Simulation summary

- a-Al2O3/a-InGaZn4O7 stack, Zn atom (bonded to 3 O at 1.86 to 1.93 Å; 3.3 Å from the defect's centre; 1.6 Å into the amorphous InGaZn4O7 from the interface) at an O vacancy with 2 N in place of 2 O beside it (charge 0; 1.3 Å into the amorphous Al2O3 from the interface) in a stack: hybrid DFT (HSE06) (remark: one small model of the interface; includes a wider rearrangement of the stack; atoms move off their sites) intrinsic-atomic-orbital (IAO) charge of Zn (ground state) 1.47 e
- bare Mo(110) vs. a-TiO2 (4.1 OH/nm²), initial uptake of MoCl5 after the inhibitor pyridine (100 Pa; a layer with a one-molecule gap in each cell wherever it stays), 10 Pa precursor partial pressure: transition-state theory on optB88-vdW//r2SCAN+rVV10 (no better than guessing on published processes) (remark: r2SCAN+rVV10 missed its lab check on sticking probabilities; first steps on ideal surfaces, not a film's selectivity; one patch of a glass that a learned potential made; the limits are for a further step that takes 1 s or no time; this approach missed its lab check on selectivity; uptake on Mo(110) may be too high) lower limit of log10 of the uptake rate on Mo(110) over that on TiO2 (550 °C) -1.8, upper limit of log10 of the uptake rate on Mo(110) over that on TiO2 (550 °C) 0.8
- bcc Mo(110) / B32 LiAl(110) junction, listed bottom to top, 4:1 surface-cell match, strain ≤ 0.3%, close-packed rows parallel: RPBE (remark: the same calculation in r2SCAN missed its lab check; an idealized interface) work of adhesion (between the lower Mo and the upper LiAl) 2.83 J/m²
- the reaction TaI5(g) + 13/8 Si2Cl6(g) + 39/8 H2(g) → TaSi2(s) + 5/4 SiI4(g) + 39/4 HCl(g): r2SCAN+rVV10//rev-vdW-DF2 (remark: this method missed its lab check, putting depositions too far uphill) electronic reaction energy 6.30 eV, reaction free energy with each gas at 1 bar (200 °C) 3.78 eV, reaction free energy with each gas at 1 bar (300 °C) 3.27 eV, reaction free energy with each gas at 1 bar (400 °C) 2.76 eV